First-principles data

r2SCAN gives monoclinic K<sub>2</sub>AgMg<sub>4</sub>Ga<sub>4</sub>NOF<sub>24</sub> (Pm) a formation energy from the elements of -2.95 eV atom⁻¹.
r2SCAN predicts that monoclinic Li<sub>4</sub>CoFeS<sub>4</sub> (Cm) has a formation energy from the elements of -1.07 eV atom⁻¹.
r²SCAN+rVV10 gives monoclinic VAu<sub>5</sub>BeSb<sub>3</sub> (Cm) a formation energy from the elements of -0.07 eV atom⁻¹.
r2SCAN gives monoclinic Ba<sub>3</sub>Sn<sub>3</sub>Bi<sub>4</sub> (C2/m) a formation energy from the elements of -0.57 eV atom⁻¹.
r2SCAN predicts that BiMnSiO5 (C2/c) has a formation energy from the elements of -2.20 eV atom⁻¹.
r2SCAN gives monoclinic LiMn<sub>2</sub>Pd<sub>3</sub> (P2/m) a formation energy from the elements of -0.50 eV atom⁻¹.
r²SCAN+U gives triclinic KSr<sub>2</sub>Ni<sub>2</sub>O<sub>6</sub> (P-1) a formation energy from the elements of -1.83 eV atom⁻¹.
r2SCAN predicts that rhombohedral Si<sub>2</sub>O<sub>3</sub>F<sub>2</sub> (R-3m) has a formation energy from the elements of -3.17 eV atom⁻¹.
r²SCAN+rVV10 predicts that 1T-CrS<sub>2</sub> has a formation energy from the elements of -0.76 eV atom⁻¹.
r2SCAN predicts that monoclinic Rb<sub>2</sub>CuVO<sub>4</sub> (P2<sub>1</sub>/m) has a formation energy from the elements of -2.08 eV atom⁻¹.
r²SCAN+rVV10 predicts that LaSnTaO6 (P21/m) has a formation energy from the elements of -3.01 eV atom⁻¹.
r2SCAN gives monoclinic RbSc(CO<sub>3</sub>)<sub>2</sub> (C2/c) a formation energy from the elements of -2.25 eV atom⁻¹.
r2SCAN predicts that monoclinic Y<sub>2</sub>Sc<sub>2</sub>ZrP<sub>3</sub> (P2<sub>1</sub>/c) has a formation energy from the elements of -1.32 eV atom⁻¹.
r2SCAN predicts that rhombohedral SrMg<sub>3</sub>In (R3m) has a formation energy from the elements of -0.18 eV atom⁻¹.
r2SCAN predicts that orthorhombic CuSc<sub>2</sub>O<sub>4</sub> (P2<sub>1</sub>2<sub>1</sub>2<sub>1</sub>) has a formation energy from the elements of -2.86 eV atom⁻¹.
r²SCAN+rVV10 gives FeCuAsI (P4/nmm) a formation energy from the elements of -0.02 eV atom⁻¹.
r²SCAN+rVV10 gives triclinic MgWMo<sub>2</sub>Se<sub>6</sub> (P-1) (no spin) a formation energy from the elements of -0.70 eV atom⁻¹.
r²SCAN+rVV10 gives monoclinic Ag<sub>4</sub>Se (P2<sub>1</sub>) a formation energy from the elements of -0.06 eV atom⁻¹.
r2SCAN gives tetragonal Sr<sub>2</sub>TeO<sub>5</sub> (I4/mcm) a formation energy from the elements of -2.22 eV atom⁻¹.
r2SCAN gives Cu1 La2 N4 Si1 (P-1) a formation energy from the elements of -1.18 eV atom⁻¹.
PBEsol gives LiMg2Ti4VN8 (P-4m2) a formation energy from the elements of -1.40 eV atom⁻¹.
r2SCAN gives VMn2C (Pnma) a formation energy from the elements of -0.12 eV atom⁻¹.
PBEsol predicts that orthorhombic Cr<sub>3</sub>CAs (Cmcm) has a formation energy from the elements of -0.15 eV atom⁻¹.
r2SCAN gives orthorhombic Sc<sub>3</sub>O<sub>4</sub> (Cmcm) a formation energy from the elements of -3.62 eV atom⁻¹.
r2SCAN gives cubic Rb<sub>7</sub>NaGe<sub>6</sub>Si<sub>2</sub> (Pa-3) a formation energy from the elements of -0.25 eV atom⁻¹.
r2SCAN predicts that triclinic Au<sub>5</sub>BO<sub>4</sub> (P1) has a formation energy from the elements of -0.63 eV atom⁻¹.
r2SCAN gives monoclinic Na<sub>2</sub>Be<sub>2</sub>Ni<sub>7</sub>ScAl<sub>12</sub>O<sub>36</sub> (Pm) a formation energy from the elements of -2.41 eV atom⁻¹.
r²SCAN+rVV10 gives NiCu2GeP4 (P21) a formation energy from the elements of -0.20 eV atom⁻¹.
r²SCAN+U gives monoclinic Zn<sub>5</sub>Co<sub>2</sub>O<sub>8</sub> (Cm) a formation energy from the elements of -1.46 eV atom⁻¹.
r2SCAN gives rhombohedral W<sub>6</sub>Co<sub>6</sub>Si (R-3m) a formation energy from the elements of -0.06 eV atom⁻¹.
r2SCAN predicts that tetragonal SrGa<sub>2</sub>Sn<sub>3</sub> (P4<sub>2</sub>/mmc) has a formation energy from the elements of -0.27 eV atom⁻¹.
r²SCAN+rVV10 predicts that monoclinic MnTiTe<sub>2</sub> (C2/m) has a formation energy from the elements of -0.67 eV atom⁻¹.